{"formula": "Si3H", "sg": "P-3m1", "case": "sheet, 2 layers", "xc": "HSEsol", "EA [eV]": 3.6}